{"compound": "monoclinic ordered As₀.₅P₀.₅Bi₂", "space_group": "Cm, monoclinic", "method": "r²SCAN+D3(BJ)", "remark": "doubtful: the cell and its end members may not have kept one structure", "energy of mixing from AsP5 and AsBi5 in the Cm structure [meV/atom]": 27.11}